Computed values

| Compound | Space group | Case | Method | Result |
|---|---|---|---|---|
| CoI2O2Sr2 | I4/mmm, No. 139 | temperature: 300 | Boltzmann equation in r²SCAN+U+rVV10 | mean relative phonon linewidth at 300 K (dispersion-corrected r2SCAN+U) 3.3 %; off-diagonal share of the phonon thermal conductivity at 300 K in an r2SCAN+U BTE calculation 4.23 % |
| B3F7N2V2 | P-6c2, No. 188 | temperature: 300 | Boltzmann equation in r²SCAN+U+rVV10 | mean relative phonon linewidth at 300 K (dispersion-corrected r2SCAN+U) 7.0 % |